surface reaction HCOOH* → HCOO* + H* over Ru(0001) at a chd coverage of 1.9 per nm², 1.59 nm² cell, chd: 1,3-cyclohexadiene; harmonic transition-state theory on RPBE//rev-vdW-DF2 (remark: any barrier to entering the layer is left out); decadic logarithm of the reactive sticking coefficient at 300 °C in the absence of blocking by the layer -5.5